r2SCAN+rVV10 gives As2 Fr1 Pa1 [R-3m, #166] a hole mass (in the ab plane) of 0.98 m_e and a hole mass (along c) of 1.8 m_e.